First-principles data

Formula  Symmetry  System  Method  Remark  Result
GaAlO3  No. 9  -  r2SCAN  -  shortest interatomic distance 1.690 Å
delafossite CuRhO2  No. 166  Pb incorporated on the Rh sublattice, 1 out of 7  PBEsol  doubtful  net μ_spin per cell 0.397 μ_B; largest local magnetic moment (spin contribution) 0.029 μ_B
shandite-type Rh3Pb2Se2  -  neutral Se vacancy, 28-atom supercell, referenced to the pure elements  r2SCAN  -  E_form 2.63 eV
InSbSe3  -  2D slab  PBEsol  -  vacuum work function 5.41 eV
δ-hafnium nitride  -  (110)-oriented surface, thickness t = 4.8 Å  PET-MAD-S 1.6 (machine-learned potential)  -  surface energy σ 2.96 J m⁻²
Sr2LaRuO6  No. 148  neutral La-on-Sr antisite, periodic cell with 30 atoms  PBEsol  not the ground state  mean radial displacement of the defect's first coordination shell (positive outward) -0.100 Å; largest displacement magnitude among host-lattice atoms 0.108 Å
potassium tetrachloroaurate  No. 140  (100)-oriented surface, thickness t = 3.5 Å  PW91  -  CBM depth below vacuum 5.11 eV
Na2Zn3Te4  No. 215  -  PBEsol  -  a-axis length 6.437 Å; calculated density 4.685 g/cc; mean nearest-neighbour distance 2.768 Å; average distance from Na to its 4 nearest neighbors 2.787 Å
ZrTiP2Cl2  No. 6  2D slab, 2-layer-thick film  LDA  -  theoretical minimum direct band gap 1.273 eV
Li2MgMnPd4  No. 166  -  r2SCAN  -  electronic density of states near the Fermi level (within about 0.4 eV) 0.219 states/eV per atom; spin polarization near the Fermi level -3.67 %; largest local magnetic moment (spin contribution) 4.104 μ_B
InAl2P3  -  (010) thin film, slab thickness ca. 12 Å, Miller indices {110} referred to the underlying cubic lattice  RPBE  -  CBM depth below vacuum 4.44 eV
Sn4PbGe3Se8  -  2D slab  HSEsol  -  theoretical energy gap 1.53 eV